| Compound | Space group | System | Functional | Remark | Binding energy to the step (from its best terrace site to its best step site, positive if it gathers at steps) [eV] | Change in the step energy per length (on moving the Bi from the terrace to the step) [meV/Å] | Log10 of the ratio of its best step site's occupancy to its best terrace site's (dilute Boltzmann estimate at 25 °C) | Log10 of the ratio of its best step site's occupancy to its best terrace site's (dilute Boltzmann estimate at 200 °C) | Log10 of the ratio of its best step site's occupancy to its best terrace site's (dilute Boltzmann estimate at 400 °C) |
|---|---|---|---|---|---|---|---|---|---|
| Mo | Im$\bar{3}$m | bismuth impurity atom on the (110) facet, Bi line density of one atom per 8.1 Å of ledge, unreconstructed vicinal (5 4 $\bar{1}$) face with ledges along [1$\bar{1}$1] and terraces 11.5 Å across | RPBE on rescaled PBEsol geometries | the same calculation in r2SCAN+rVV10 missed its lab check | 0.48 | -58 | 8.0 | 5.1 | 3.6 |